First-principles data

trigonal MoTiC (P3m1, no. 156) / MACE-MPA-0 (machine-learned potential) / softest optical mode frequency at q = 0 (negative if unstable): 149.8 1/cm
Fe2SnPb (P-6m2) / MACE-MPA-0 (machine-learned potential) / softest optical mode frequency at q = 0 (negative if unstable): 48.65 1/cm